When a neutral missing Al atom (next to 8 Al, 1 Ca and 5 Ni) in Al7Ni5Ca (No. 44) (26 atoms per supercell) is calculated with HSE06 hybrid DFT, the electronic density of states near the Fermi level (within about 0.4 eV) is 0.343 states/eV per atom.
We ran MS-PBEl on neutral Nb on the Sn site in Sn4NbTa (No. 140) (24 atoms per supercell) and found that its electronic density of states near the Fermi level (within about 0.4 eV) is 0.602 states/eV per atom.
We ran vdW-DF2 on a Bi substitutional on Si in Rh5Sc2B2Si (No. 127) (site fraction 1/4) and found that its electronic density of states near the Fermi level (within about 0.4 eV) is 0.283 states/eV per atom.
When Ga2InBa5 (No. 69) is calculated with DFT (PBEsol), the electronic density of states near the Fermi level (within about 0.4 eV) is 1.194 states/eV per atom.
When a neutral missing Ni atom (site 2 of 3) in Ni4MnY2P3 (No. 115) (40 atoms per supercell) is calculated with r²SCAN+rVV10, the electronic density of states near the Fermi level (within about 0.4 eV) is 0.512 states/eV per atom, the DOS spin polarization near EF is 1.88 %, the net spin magnetic moment per cell is 16.21 Bohr magnetons and the largest on-site spin moment is 3.665 Bohr magnetons.
When a Pb substitutional on Mg in Zn3AuMg2 (No. 166) (12.5% Pb-doped) is calculated with r2SCAN meta-GGA (remark: doubtful), the electronic density of states near the Fermi level (within about 0.4 eV) is 0.268 states/eV per atom.
When a Pd substitutional on Au (next to 7 Au and 3 In) in In3Au7 (No. 165) (site fraction 1/42) is calculated with DFT-LDA, the electronic density of states near the Fermi level (within about 0.4 eV) is 0.251 states/eV per atom.
When Hf6NS (No. 163) is calculated with v2-sregTM, the electronic density of states near the Fermi level (within about 0.4 eV) is 0.502 states/eV per atom.
Experiment gives PtFe3 (Cu3Au type, Pm-3m) an ordered moment of 2.7 μB (for Fe, 4.2 K, atomically ordered). When PtFe3 (No. 223) is calculated with DFT (PBEsol), the electronic density of states near the Fermi level (within about 0.4 eV) is 0.884 states/eV per atom, the DOS spin polarization near EF is -42.87 % and the largest on-site spin moment is 2.720 Bohr magnetons.
We ran vdW-DF2 on AlTi3N2 MAX phase and found that its electronic density of states near the Fermi level (within about 0.4 eV) is 0.482 states/eV per atom.
When a La substitutional on Sc in B1 ScS (site fraction 1/16) is calculated with HSE06 hybrid DFT, the electronic density of states near the Fermi level (within about 0.4 eV) is 0.450 states/eV per atom.
When neutral Zr on the Cu site in CuZr2As4 (No. 115) (28 atoms per supercell) is calculated with DFT (PBEsol), the electronic density of states near the Fermi level (within about 0.4 eV) is 0.330 states/eV per atom.